First-principles data

compound; symmetry; case; functional; result
Zr6PtSb2; P-62m; (20-21) facet; r²SCAN; surface energy 1.71 J/m²
Y3AlN2; P63/mmc; (10-10) facet; r²SCAN; adsorption energy of whole H2 in r2SCAN -0.14 eV
Ba2NbO4; I4/mmm; neutral V_O center, O-rich limit; r²SCAN; formation energy 6.29 eV
ordered Ge0.1875Si0.8125; P1; Cu_Si center; the study of a defect (r²SCAN, against HSE06's band edges); defect's formation energy in mid-gap, under the growth that favours it 2.39 eV
PtC8S4F12; P21/c; -; r²SCAN; electronic permittivity by r2SCAN 2.98
Nd11Ir4In9; Cmmm; (010) facet; r²SCAN; surface energy 1.09 J/m²
Hg4In5Se; R-3m; -; r²SCAN+rVV10; bulk modulus 41 GPa
Lu2ReC2; Pnma; -; r²SCAN, with faces that a learned potential relaxed and DFT didn't; formation energy of a 5 nm particle, from slabs that a learned potential relaxed and DFT didn't -0.321 eV per atom
LaHg2; P6/mmm; -; r²SCAN+D4; formation energy -0.60 eV per atom
Ca4ZnO5; R-3m; -; r²SCAN+rVV10; bulk modulus 131 GPa
ordered Cd0.875Zn0.125Te; F-43m; Co_i center; r²SCAN+rVV10; change of the cell's net moment with one Co atom added 2.93 μB
Sc4Sb3Se; Cmmm; -; r²SCAN+rVV10; "elongation of the equilibrium shape 1.07; flatness of the equilibrium shape 1; mean surface energy of the equilibrium shape 0.687 J/m²; formation energy of a 5 nm particle -1.154 eV per atom; sphericity of the equilibrium shape 0.81"